According to r2SCAN, an O atom (bonded to 1 In and 2 Ga; to 2 In and 2 Ga without the defect; 2.34 Å from the defect) at an O vacancy holding two H (charge +2; as one H on metal and a hydroxyl; the missing O was bonded to 1 In and 2 Ga; nearest metals Ga at 1.6 Å, In at 2.1 Å, Ga at 2.7 Å, Ga at 3.0 Å and In at 3.2 Å) in amorphous indium gallium oxide with an atomic In:Ga ratio of 1:1 (remark: not checked against measurements; a learned potential made the glass; without the cell's charged background, about 0.2 eV higher per unit of positive charge; with the core hole its sign may differ) has an initial-state O 1s binding-energy shift (relative to its element's mean in the defect-free film) of 0.14 eV and an initial-state O 1s binding-energy shift (relative to the same atom without the defect) of -0.01 eV.
According to HSE06-D3//r²SCAN+rVV10, MeOH adsorbed on AlN(0001), with NH2 on three in four of the top Al atoms and NH3 on the rest (adsorbed as the whole molecule, 1.00 per square nanometre) (remark: not checked against measurements; the slab has an unscreened polarization field) has an adsorption energy (negative if bound) of -0.41 eV.
At the HSE06 (relaxed in HSE06) level, O vacancy in amorphous In–Ga–Zn–O with a cation ratio In:Ga:Zn of 1:1:4 (averaged over samples, Fermi level at E_C, chemical potential from ½O₂) (remark: a learned potential made the glass; not checked against measurements) shows a formation energy at the most stable site (charge +2) of 2.26 eV and a formation energy at the most stable site (charge 0) of 2.51 eV.
At the scalar-relativistic MP2 level, an isolated S⁰–Sr⁰ atom pair (lowest-lying state found, central collision (b = 0), energy in the centre-of-mass frame) (remark: not checked against measurements) shows a distance of closest approach (at 1 eV) of 1.874 Å, a distance of closest approach (at 3 eV) of 1.793 Å, a distance of closest approach (at 10 eV) of 1.614 Å, a distance of closest approach (at 30 eV) of 1.346 Å, a distance of closest approach (at 100 eV) of 1.054 Å and a distance of closest approach (at 300 eV) of 0.781 Å.
According to B3LYP-D4/C-PCM, the intermediate in the aqueous oxidation of the Ge-Ge bond of Ge(OH)3-GeH3 (a cluster model of germanium) by HO2⁻ (3 further explicit waters, etchant at 1 mol/L, multistep oxidation; at this point: adduct) has a Ge-Ge distance (bond to the leaving group) of 2.448 Å.
At the r²SCAN+rVV10 level, the band of the bend of OH bonded to two Al and Hf (the 3rd highest in wavenumber of 3 such; one mode per cell) at the reacting site after the step O-H* + O-HfCl3* → (O)2HfCl2* + HCl (earlier: HfCl4 binds at O-H and loses Cl as HCl) on hydroxylated α-Al2O3(0001), with 15.3 bridging OH per nm² (1.4 nm² cell) (remark: the product may have lower forms) shows a share of the named motion in the band of 74 %.
According to r²SCAN with a full core hole, an O atom (neighbours In at 2.04 Å (which has 4 O), Zn at 2.08 Å (5 O), In at 2.10 Å (6 O)) in InGaZnO₄ (amorphous) (quenched sample no. 5, free of defects, convolved with a 1 eV broadening function, energies calibrated on the observed peak of ZnO) (remark: not checked against measurements; a learned potential made the glass) has a peak cross-section of the O K-edge absorption (1st of 4 peaks) of 0.91 Mb, a peak cross-section of the O K-edge absorption (2nd of 4 peaks) of 0.76 Mb, a peak cross-section of the O K-edge absorption (3rd of 4 peaks) of 0.57 Mb and a peak cross-section of the O K-edge absorption (4th of 4 peaks) of 0.37 Mb.
At the PBE0-D3(BJ)//ωB97X-D3(BJ) level, the gas-phase ion-pair formation e⁻ + ZrF4(thf) → ZrF3(thf)⁺ + F⁻ + e⁻ (thf: tetrahydrofuran) (remark: not checked against measurements) shows a thermochemical threshold energy at 0 K of 8.86 eV.